## α-cristobalite SiO2(101) with 4.9 single silanols per nm², C atom (in C12H21O5Ti; bonded to O and 3 C; one of 2 alike) of the adsorbed product of the step O-Ti(C5Me5)(OMe)2* + O3 → O-Ti(OMe)2(C5Me5O3)* (earlier: Ti(C5Me5)(OMe)3 binds at O-H and loses OMe as MeOH), coverage 0.61 per nm²
HSE06 ΔSCF on r2SCAN+rVV10 geometries results
remark: not checked against measurements; the product may have lower forms
core-level C 1s binding-energy shift (relative to C bonded to 3 C and Ti in gaseous Ti(C5Me5)(OMe)3): 2.40 eV